First-principles data

ωB97M-V/SMD//B3LYP-D4 run on aqueous Si–Ge oxidation reaction between H2O2 and the SiH(GeH3)(OH)–GeH3 molecular cluster model of SiGe, stepwise oxidation mechanism, 3 additional explicit waters, etchant concentration 1 mol/L (remark: this method missed its lab check; ωB97M-V's barriers for Ge and SiGe are far above those from measured etch rates) finished: gas-phase electronic part of the Gibbs energy barrier at 25 °C = -25.6 kJ/mol, continuum solvation part of the Gibbs energy barrier at 25 °C = 62.3 kJ/mol, zero-point part of the Gibbs energy barrier at 25 °C = 0.9 kJ/mol, thermal enthalpy part of the Gibbs energy barrier at 25 °C = -0.9 kJ/mol, entropic (-TΔS) part of the Gibbs energy barrier at 25 °C = 54.9 kJ/mol